First-principles data

Within DD-r²SCAN, a Ti_i center in monoclinic HfO2 (P21/c) (μ_tot(q = +1) = 1 μB, μ_tot(q = 0) = 0 μB) (remark: the spin is unsure; the host also self-traps holes; such values missed their lab check) is found to have a vertical PL energy, valence band hole captured by the defect at q = 0 of 4.65 eV and a vertical hole photoionization energy of the defect in charge state +1 of 6.37 eV.